At the PW91 level, Al5GaN6 [P31m] shows an electron band mass of 0.29 m_e. At the DFT (PBE) level, Y2TaSbO8 [P2] shows an electron band mass of 1.00 m_e. At the PBE+D3(BJ) level, a two-dimensional crystal of rhombohedral PbHgTe2 [R3m, no. 160] (thickness 1 layer) shows an electron band mass of 0.07 m_e. According to GLLB-SC, orthorhombic SnSi2Ge3 [Imm2, no. 44] has an electron band mass of 0.27 m_e. At the DFT-LDA level, hexagonal Cs3OCl [P63/mmc, no. 194] shows an electron band mass of 0.36 m_e. According to DFT (PBE), Ba2SrPbHf4O12 [I4/mmm] (remark: doubtful) has an electron band mass of 0.94 m_e. At the DFT-LDA level, a sheet of W2MoS4Se2 [Cm] (1 layer) shows an electron band mass of 0.49 m_e. At the DFT (PBE) level, BaAgCuO2 [C2/c] shows an electron band mass of 1.22 m_e. At the DFT (PBE) level, tetragonal Sr4HfZrTi2O12 [I4/mmm, no. 139] shows an electron band mass of 0.66 m_e. At the DFT (PBE) level, monoclinic In5AlP6 [Pm, no. 6] shows an electron band mass of 0.07 m_e. At the DFT (PBEsol) level, monoclinic Mg2ZnCd5O8 [Cm, no. 8] shows an electron band mass of 0.12 m_e. According to WC, Sc2AlGaO6 [R3] has an electron band mass of 0.59 m_e.